gas-phase dissociative electron attachment e⁻ + ZrCl3(Me-amd) → ZrCl3⁻ + Me-amd, Me-amd: N,N'-dimethylacetamidinato | B2GP-PLYP-D3(BJ)//ωB97X-D3(BJ) (remark: not checked against measurements; a ground state's spin is unsure; spin-contaminated) | thermochemical reaction threshold ΔE(0 K) 3.71 eV